Simulation summary

[DFT-r2SCAN] reconstructed bare monoclinic HfO2(001) with O then replaced by 2 F at 11.4 per nm², recoil ejection of HfF4 from the surface, Hf at z_top − 1.22 Å (z_top = highest atom), HfF4 kicked as one unit along the outward normal with its shared ligands, bonded to the surface via 2 Hf-O, 1 Hf-F and 4 F-Hf, A = 1.06 nm², T = 0 K: average net atomic charge (Bader) per F atom bonded to it before the recoil is applied = -0.78 e, average net atomic charge (Bader) per Hf atom bonded to it before the recoil is applied = 2.72 e, average net atomic charge (Bader) per O atom bonded to it before the recoil is applied = -1.25 e
[G0W0@ωB97X-D3(BJ)//ωB97X-D3(BJ)] gaseous ZrEtCl2, name: dichloro(ethyl)zirconium (remark: not checked against measurements): EB of occupied level 7 (numbered from the HOMO, degenerate levels grouped) = 13.4 eV, EB of occupied level 8 (numbered from the HOMO, degenerate levels grouped) = 14.1 eV, EB of occupied level 9 (numbered from the HOMO, degenerate levels grouped) = 15.7 eV, EB of occupied level 10 (numbered from the HOMO, degenerate levels grouped) = 16.3 eV, EB of occupied level 11 (numbered from the HOMO, degenerate levels grouped) = 20.6 eV, EB of occupied level 12 (numbered from the HOMO, degenerate levels grouped) = 24.2 eV
[RPBE at r²SCAN's lattice] wurtzite AlN [P63mc], interstitial N next to interstitial N, charge +1, C1 symmetry, local vibrational mode: the highest of 3, shared by the defect's N and N: harm. freq. = 1265 cm^-1
[r²SCAN+rVV10] pyridine/Cu(110), clean surface, molecularly adsorbed at 0.93 per nm²: adsorbate net charge from Bader analysis = -0.31 e, ΔΦ = -0.75 eV
[rev-vdW-DF2 with HSE06 band edges] cubic ordered AlSb0.75As0.25 [P-43m], O(As) defect, ordered compound, μi set to the pure elements (remark: not checked against measurements): energy of defect formation with the Fermi level at the gap centre = -1.47 eV, equilibrium charge state for a mid-gap Fermi level = -1 e
[DFT-HSE06] 3C-SiC [F-43m], S on Si's site next to a vacancy of Si, in the lowest form on its migration path (remark: not checked against measurements): lowest principal value of the force dipole tensor at defect charge q = 0 (positive when it dilates the crystal) = -8.1 eV, P2 (q = 0), elastic dipole tensor eigenvalue with P1 ≤ P2 ≤ P3 (positive for expansion) = -3.8 eV, highest principal component of the elastic dipole tensor, P_max (charge state 0, positive for expansion of the host) = 1.9 eV
[G0W0@ωB97X-D3(BJ)//ωB97X-D3(BJ)] gaseous hfac, name: the neutral radical of the hexafluoroacetylacetonato ligand (remark: not checked against measurements): EB of occupied level 1 (numbered from the HOMO, degenerate levels grouped) = 11.6 eV, EB of occupied level 2 (numbered from the HOMO, degenerate levels grouped) = 11.6 eV, EB of occupied level 3 (numbered from the HOMO, degenerate levels grouped) = 12.1 eV, EB of occupied level 4 (numbered from the HOMO, degenerate levels grouped) = 12.4 eV, EB of occupied level 5 (numbered from the HOMO, degenerate levels grouped) = 14.7 eV, EB of occupied level 6 (numbered from the HOMO, degenerate levels grouped) = 15.4 eV
[DFT-r2SCAN] amorphous mixed oxide of indium, gallium and zinc in the atomic proportions 3:2:1, In atom (with a share of the trapped electrons; neighbours O at 2.10, 2.15, 2.20 and 2.30 Å; nearest metal In at 2.84 Å; 2.21 Å from the defect) at an O vacancy holding one H (charge -1; as H on metal; the missing O was bonded to 1 In, 1 Ga and 1 Zn; nearest metals Zn at 1.9 Å, Ga at 1.9 Å, In at 2.2 Å, Ga at 3.2 Å and In at 3.7 Å) (remark: such values missed their lab check, which had only other elements; a learned potential made the glass; metals trap two of the electrons, and in HSE06 such forms are almost never as stable as charge +1): ¹¹⁵In quadrupolar coupling constant C_Q = -303 MHz, asymmetry ηQ of the quadrupole coupling tensor = 0.88
[optB86b-vdW on r²SCAN geometries] trigonal Nb2N [P-31m], Pd(N) defect, energetically preferred site among the inequivalent ones (remark: not checked against measurements): dissolution energy of Pd with bulk Pd and N2 as reference states = 7.29 eV
[rev-vdW-DF2 on r²SCAN+rVV10 geometries] isolated Ne atom on unsupported monolayer WSe2 (1H phase) with one upper-surface Se vacancy (remark: r2SCAN+rVV10 missed its lab check on the few such cases measured; bonds of the sheet break open; new bonds form within the sheet; partly strain, at r2SCAN+rVV10's lattice constant): permeation transition-state energy relative to the gas phase = 6.93 eV, sieving barrier relative to the upper-side physisorption well = 6.99 eV, energy barrier from the in-pore well to the highest point of the permeation path = 4.09 eV
[r²SCAN+rVV10//rev-vdW-DF2] IrCl3 adsorbed on Si-terminated IrSi(011) (axes b < a < c) precovered with 7.6 Cl per nm², 1.57 nm² cell (remark: the same calculation in rev-vdW-DF2 missed its lab check on clean surfaces; the layer rearranges into a higher form than its reference, and a lower one may exist; an adsorbed state may be short-lived; a bond is so stretched that an adsorbate may be little more than its pieces; it may split as it lands): coverage-induced change in adsorption energy from the clean surface (positive if weaker) = 2.45 eV
[DFT-PBEsol] N diffusion along the coincidence interface of Mo(110) with β-Si3N4(0001), 15:2 lattice match, 19.5° rotation, strains of 3.6% and 1.5% in Si3N4 (remark: the same calculation in r2SCAN missed its lab check; an idealized interface): Q = E_f + Em along [-111] (E_f = 0 if no defect must form) = 2.70 eV, Q = E_f + Em along [1-12] (E_f = 0 if no defect must form) = 2.31 eV, minimum activation energy over directions, referenced to bulk diffusion = 1.51 eV, effective boundary activation energy with segregation, Qgb + E_seg, minus the bulk activation energy (lowest-Q direction) = -0.43 eV
[r²SCAN+rVV10] amorphous SiO2 surface model (OH coverage = 4.1 nm⁻²), band of the Hf-Cl stretch of Cl bonded to Hf (mixed with the torsion of OH bonded to Si; 2 modes per cell) at the reacting site after the step O-H* + HfCl4 → O-HfCl3* + HCl, 1.5 nm² supercell (remark: not checked against measurements; one small patch, and a learned potential made the glass; the product may have lower forms; less sure, as it couples to atoms that were held): IR intensity per cell from the dynamic dipole normal to the surface = 32 km/mol
[PBEsol on rescaled r²SCAN geometries] Os2Al3 [I4/mmm], free-standing 2.12 nm thick (001) film, 15 atomic layers, both faces Al-terminated and cut 1.26 Å above the next Os layer, 300 K, current along [010] (remark: not checked against measurements): ballistic conductance per unit width = 14.6 G₀/nm, specific ballistic conductance Gb/A = 0.533 ×10¹⁵ S/m², specific ballistic conductance (G/A) divided by its bulk value = 0.956, conductivity relative to bulk at the same constant relaxation time = 1.04
[rev-vdW-DF2] an adatom of Zr on free-standing monolayer h-BN (remark: not checked against measurements): binding energy of the free neutral atom to the sheet (positive if bound) = 1.12 eV
[DD-r²SCAN] tetragonal ZrSiO4 [I41/amd], (La(Zr) + P(Si)) complex, minimum-energy configuration at every charge state (remark: its two charges lie on unlike sites or axes; not checked against measurements): E(2−/0) - E_VBM = 6.72 eV, pressure coefficient of the (0/-2) transition level relative to the valence band maximum = 22 meV/GPa, shift per unit pressure of the (0/-2) trap depth measured from the conduction band edge, EC − ET = 5 meV/GPa
[DFT-r2SCAN] amorphous In2O3, In atom (bonded to 6 O; to 5 O without the defect; 2.98 Å from the defect) at interstitial H (charge -1; as a hydroxyl; nearest metals In at 2.3 Å, In at 2.6 Å, In at 2.7 Å, In at 2.9 Å and In at 3.0 Å) (remark: not checked against measurements; a learned potential made the glass; metals trap two of the electrons, and in HSE06 such forms are almost never as stable as charge +1; includes a lasting rearrangement of the glass; without the cell's charged background, about 0.2 eV higher per unit of positive charge; with the core hole its sign may differ): In 1s BE shift (initial state only) vs. mean In BE of the defect-free film = -0.13 eV, initial-state In 1s core-level shift (CLS) from the same atom's binding energy in the pristine structure = -0.38 eV
[HISS] near-interface H_i at the GaAs(001)/pseudomorphic Al0.25Ga0.75As interface, 5.7 Å inside GaAs from interface 1, neighbours 1 As + 1 Ga (charge +1) and 1 Ga (charge -1) (remark: one site in one model; a metastable level in HSE06; its depth differs with its charge; the same calculation in HSE06 missed its lab check): defect transition level (0/-1) above EV of GaAs = 0.62 eV
[DFT-r2SCAN] amorphous mixed oxide of indium, gallium and zinc in the atomic proportions 4:1:1, In atom (bonded to 5 O; 2.60 Å from the defect) at interstitial H (charge +1; as a hydroxyl; nearest metals Zn at 2.5 Å, In at 2.6 Å, In at 2.6 Å, In at 3.3 Å and Zn at 3.4 Å) (remark: not checked against measurements; a learned potential made the glass; without the cell's charged background, about 0.2 eV higher per unit of positive charge; with the core hole its sign may differ): In 1s BE shift (initial state only) vs. mean In BE of the defect-free film = -0.33 eV, initial-state In 1s core-level shift (CLS) from the same atom's binding energy in the pristine structure = 0.05 eV
[harmonic transition-state theory on RPBE//rev-vdW-DF2] reaction Ru(C2H5)Cp(CO)2* + O* → Ru(C2H4)Cp(CO)2* + OH* on Ru(10-11) (remark: a ligand is bound by another atom than usual; an adsorbate's ring lies on the surface, and has nearly left its metal; the barrier may be far too high, as the path may not begin at the reactant's lowest pose; only an estimate, as no saddle converged; further bonds break past the saddle): log10 kb (s⁻¹ per site, unit coverages) at 300 °C = -8.1
[r²SCAN+rVV10] rearranged form of bare C54-TiSi2(001), after adsorbing 5.1 F per nm², reaction 1/2 F2(g) → F(surface), 1.57 nm² cell (remark: not checked against measurements; a rebuilt layer, which a real surface needn't reach): integral reaction energy at this coverage, averaged from zero coverage = -4.59 eV, incremental reaction energy, averaged from 3.8 per nm² up to this coverage = -4.58 eV
[binary-encounter-Bethe (BEB) theory on G0W0 levels//ωB97X-D3(BJ)] gaseous SnF3Cl, name: chlorotrifluorotin (remark: not checked against measurements): electron ionization (EI) cross-section peak energy = 94 eV
[ωB97X-D3(BJ)] gas-phase silylation MoO2(acac)2 + SiHCl3 → MoO2(SiCl3)(acac) + Hacac, Hacac: acetylacetone (enol), acac: acetylacetonate (remark: a species has a lower, rearranged form): r(Mo–Si) for the bond formed in the first product = 2.53 angstrom, BO_Mayer(Mo–Si) of the new bond in product 1 = 0.89, Hirshfeld atomic charge of molybdenum in product 1 = 0.81 e
[HSE06 ΔSCF on r²SCAN+rVV10 geometries] OH-terminated anatase TiO2(001) (4.7 terminal OH nm⁻²), N atom (in C2H8N, which has no bond to the surface; bonded to 2 H and 2 C; donating 2 H bonds to O) of reacted HNMe2 (turned into C2H8N (with H from the slab, with no bond to the surface)), areal coverage of 0.78 per square nanometer (remark: not checked against measurements; the real surface's full reconstruction is left out; other products may be lower): N 1s XPS binding-energy shift relative to N bonded to H and 2 C in HNMe2 vapour = 2.33 eV